Computed values

HSE12 gives the CaAgSb (010) surface [Pnma, no. 62] (6.8 Å thick layer) (remark: doubtful: it includes the strain energy of another functional's geometry) a γ_surf of 0.8 J m-2.
r²SCAN gives the V₂IrC (11-20) surface [R3m, no. 160] (4.2 Å thick layer) a near-Fermi-level density of states (DOS, window half-width ≈ 0.2 eV) of 1.125 states/eV per atom.
r²SCAN predicts that the (11-20) surface of Mn2FeCo [R3m] (3.6 Å film) has a magnetization M of 3.2 Bohr magnetons per atom.
PBEsol predicts that a neutral calcium-on-ruthenium antisite in CaRu₂BGe₂ [P4/mmm, no. 123] (24-site supercell) has a near-Fermi-level density of states (DOS, window half-width ≈ 0.4 eV) of 0.321 states/eV per atom.
r²SCAN predicts that the LaPtGe₃ (100) surface [P2/m, no. 10] (8.5 Å thick layer) has a near-Fermi-level density of states (DOS, window half-width ≈ 0.2 eV) of 0.435 states/eV per atom.
PBEsol predicts that the SrMgGa₄ (11-20) surface [P-6m2, no. 187] (6.6 Å thick layer) has a γ_surf of 0.8 J m-2.
HSE06 predicts that the Sc₂IrAg (110) surface [Fm-3m, no. 225] (6.9 Å thick layer) (remark: doubtful: it includes the strain energy of another functional's geometry) has a γ_surf of 1.4 J m-2.
r²SCAN predicts that a (001) thin film of CaLaSi₂ (film thickness ~13 Å, plane indexed on the ordered lattice) has a vacuum work function of 3.7 eV.